DFT results

According to r2SCAN+rVV10, Tl2GeI4 [P-62m] has a calculated E_gap of 1.94 eV.
According to r²SCAN, Sr2AgAuGe2 [P-6m2] has a volume of 25.7 Å³ per atom.
According to HSE06, Rb2ScInO4 [P2/m] has a calculated lowest direct bandgap of 4.54 eV, a D_calc of 5.43 g/cm3 and a ΔE vs. competing phases of 28 meV atom⁻¹.
According to r²SCAN, SrLuScO4 [Cmc21] has a largest principal effective mass of holes of 9.09 m_0, a separation ΔE between the top valence band and the next lower band at the hole band edge of 0.14 eV, a minimum energy separation to the next conduction band for states near the CBM of 0.23 eV, a minimum splitting between the top two valence bands near the VBM of 0.06 eV, a splitting between the spin-up and spin-down conduction band minima of 0.00 eV and an absolute VBM offset between spin channels of 0.00 eV.
According to phonons alone in PBEsol, at 300 K, B2 CaPd has a 300 K mean free path of conduction electrons of 22.1 nm.
At the rev-vdW-DF2 level, KLiBi2O4 [C2] shows a volume of 17.5 Å³ per atom.
At the r2SCAN+rVV10 level, ordered GeTe0.5Se0.5 [R3m] shows a lowest zone-centre optical mode frequency of 66 cm-1 and a maximum zone-center phonon frequency with LO-TO splitting of 199 cm-1.
According to r2SCAN+rVV10, for the best-conducting or the mean polarisation, Lu2OsCF2 [Immm] has a photon energy at which the interband ε2 reaches 1 for the best-conducting or the mean polarization of 1.72 eV and a lowest plasmon resonance energy (max-conductivity or avg. polarization) of 1.75 eV.